{"formula": "Co2MoB4", "sg": "Immm, no. 71", "case": "single-crystalline, (101) top surface, I ∥ [010], specularity parameter p = 0 at all surfaces", "xc": "r2SCAN + a Boltzmann size-effect model", "remark": "not checked against measurements; its bulk resistivity comes from a calculation that missed its lab check", "electrical resistivity as a 5 nm thin film at 295 K [μΩ-cm]": 17.5, "electrical resistivity as a 10 nm thin film at 295 K [μΩ-cm]": 13.4, "electrical resistivity as a 20 nm thin film at 295 K [μΩ-cm]": 11.1}